DFT results

PBEsol run on CuZrN2 (space group P3m1) finished: theoretical band gap = 0.00 eV
r²SCAN run on Zr2CoGe2 (space group C2/m), at 20 GPa finished: theoretical band gap = 0.00 eV
B3PW91 run on RbMg4P3 (space group R-3m) finished: theoretical band gap = 2.38 eV
PBEsol run on Hg2BeSeTe2 (space group P3m1, no. 156) finished: theoretical band gap = 0.00 eV
r²SCAN run on stannite Cu2HgSnSe4, +2% biaxial strain parallel to (001), zero out-of-plane strain finished: theoretical band gap = 0.00 eV; vs measured: unstrained Cu2HgSnSe4 (stannite, I-42m): band gap = 0.17 eV (300 K, direct)
rVV10 run on LaAgAuGa2 (space group P4/nmm, no. 129) finished: theoretical band gap = 0.00 eV
HSE06 run on Au2CuIn4 (space group R-3m), on the lattice of Au2CuSn4 finished: theoretical band gap = 0.00 eV
r²SCAN+SOC run on HfZr3Mo2Si4 (space group Amm2), +1% biaxial strain in the (001) plane finished: theoretical band gap = 0.00 eV
HSE06 run on MgCd3SeTe3 (space group Amm2, no. 38) finished: theoretical band gap = 1.56 eV
PBEsol run on Cs2SnF6 (space group Fm-3m, no. 225), cell parameters taken from Cs2GeF6 finished: theoretical band gap = 5.74 eV
HSE06 run on MoS2 (space group P6_3mc, no. 186) finished: theoretical band gap = 0.00 eV
HSE06 run on Ta2MoPt (space group P4/mmm) finished: theoretical band gap = 0.00 eV
PBEsol+DMFT run on HfTa2Fe3 (space group P4/mmm, no. 123), cell parameters taken from NbTa2Fe3 finished: theoretical band gap = 0.00 eV
PBEsol run on SmScP2 (space group R-3m, no. 166) finished: theoretical band gap = 0.00 eV
BEEF-vdW run on Fe4CoNi3 (space group P4/mmm) finished: theoretical band gap = 0.00 eV
HSE06 run on anticotunnite Mg2Ge, -1.6% (001) biaxial strain finished: theoretical band gap = 0.00 eV; vs measured: unstrained Mg2Ge (Fm-3m): band gap = 0.57 eV
r²SCAN run on MgHgGe2P4 (space group I-4), +2.4% uniaxial strain along [001], other dimensions held finished: theoretical band gap = 1.25 eV
HSE06 run on HgTiPt6 (space group P4/mmm, no. 123) finished: theoretical band gap = 0.00 eV
HSE06+D3(BJ) run on NbV2Se4Te2 (space group P3m1, no. 156), cell parameters taken from NbMo2Se4Te2 finished: theoretical band gap = 0.00 eV
HSE06 run on Ba6Pt5O15 (space group R32, no. 155) (remark: doubtful: a missing or small moment may come from starting with too little spin, or none) finished: theoretical band gap = 0.00 eV
HSE06@PBE run on CsPbI3 (space group Cmcm) finished: theoretical band gap = 2.99 eV
M08-SO run on Hg3Zn3Se4Te2 (space group P3m1, no. 156) finished: theoretical band gap = 1.43 eV
r²SCAN run on Ag12AuIn3 (space group P4/mmm, no. 123) finished: theoretical band gap = 0.00 eV
LC-ωPBE run on Sb4O2S2TeSe (space group P-1, no. 2), P-1 atomic arrangement with 67% mixed pairs finished: theoretical band gap = 5.58 eV
r²SCAN run on HfInTe2 (space group R-3m, no. 166), cell parameters taken from HfInSe2 finished: theoretical band gap = 0.00 eV
PBEsol run on NaCuHgSiS4 (space group I-4) finished: theoretical band gap = 0.65 eV
HSE06 run on Zn2Pd6B (space group Fm-3m, no. 225) finished: theoretical band gap = 0.00 eV
HSE06 run on K2ZnCdAs2 (space group P-4m2, no. 115) finished: theoretical band gap = 0.82 eV
HSE06 run on HfZr6In (space group Amm2, no. 38), +1.6% strain along [001], no Poisson relaxation finished: theoretical band gap = 0.00 eV
HSE06+D3(BJ) run on C4H8N10O8 (space group P-1) finished: theoretical band gap = 3.70 eV
PBEsol run on Ca2VO3 (space group Immm, no. 71) finished: theoretical band gap = 1.11 eV
DD-RSH-CAM run on InAl5P2As4 (space group P3m1), at 0.5 GPa finished: theoretical band gap = 1.38 eV